Simulation summary

compound  symmetry  case  functional  remark  specific surface energy [J/m2]
Co2 Ni1 Si6(10-10) surface  No. 164  9.9 Å film  r²SCAN  doubtful: it includes the strain energy of another functional's geometry  2.1
η2-AlCu  C2/m  (010) surface, 6.0 Å film  r²SCAN  -  1.4
C1 Si5(100) surface  No. 44  7.1 Å film  PET-OMat-S (machine-learned potential)  -  1.3
orthorhombic MgGeN2(010) surface  No. 33  16.6 Å film  PBE+D3  doubtful: it includes the strain energy of another functional's geometry  2.0
zinc-blende AlAs  F-43m  (110) surface, 6.0 Å film  PBE  doubtful: it includes the strain energy of another functional's geometry  0.8
Al1 As1 P1 Sc1(100) surface  No. 31  8.2 Å film  PBEsol  doubtful: the cells may differ in a second way, such as a distortion that only some of them made, so their differences needn't come from the stated change  0.4
orthorhombic perovskite SrZrO3(100) surface  No. 62  5.8 Å film  PBEsol  -  1.1
Cd1 Hg1 S1 Te1(11-20) surface  No. 160  4.4 Å film  PBEsol  -  0.2